Simulation summary

* trigonal BaSi2(11-20) surface, 10.2 Å slab: r²SCAN γ_surf 0.48 J m⁻²
* PtNiSi (space group I-4m2), neutral Ni vacancy, 24-atom cell: GGA-PBE density of electronic states g(E) within roughly 0.4 eV on either side of the Fermi level 0.444 states/eV per atom